First-principles data

Formula; Case; Theory; off-centre shift of sodium relative to the lattice site [Å]
AlSb (aluminum antimonide); Na incorporated on the Al sublattice, charge -2; r2SCAN; 0.03